Calculated properties

a single Mo adatom on Ta(110) with Ir in a quarter of its top layer; transition-state theory on RPBE with r²SCAN+rVV10's prefactor (remark: not checked against measurements; the added element's arrangement is assumed; the prefactor is assumed, and may be tenfold off); adatom-surface atom exchange rate per path at 25 °C 9.9e-08 s⁻¹
lone Co adatom on the Ga-alloyed Mo(110) surface, with Ga in 25% of top-layer sites; transition-state theory on r²SCAN+rVV10 (remark: not checked against measurements; the added element's arrangement is assumed; the prefactor is assumed, and may be tenfold off); adatom-surface atom exchange rate per path at 25 °C 0.016 s⁻¹; adatom-surface atom exchange rate per path at 100 °C 11 s⁻¹; adatom-surface atom exchange rate per path at 250 °C 18000 s⁻¹; adatom-surface atom exchange rate per path at 400 °C 1.1e+06 s⁻¹
Ge/Cu(100) (single adatom); transition-state theory on RPBE with r²SCAN+rVV10's prefactor (remark: the same calculation in r2SCAN+rVV10 missed its lab check on barriers; the prefactor is assumed, and may be tenfold off); adatom-surface atom exchange rate per path at 25 °C 58 s⁻¹; adatom-surface atom exchange rate per path at 100 °C 8700 s⁻¹; adatom-surface atom exchange rate per path at 250 °C 2.6e+06 s⁻¹; adatom-surface atom exchange rate per path at 400 °C 6.2e+07 s⁻¹
Os/Au(111) (single adatom); transition-state theory on r²SCAN+rVV10 (remark: this method missed its lab check on barriers; the prefactor is assumed, and may be tenfold off); adatom-surface atom exchange rate per path at 25 °C 15 s⁻¹; adatom-surface atom exchange rate per path at 100 °C 2700 s⁻¹; adatom-surface atom exchange rate per path at 250 °C 950000 s⁻¹; adatom-surface atom exchange rate per path at 400 °C 2.5e+07 s⁻¹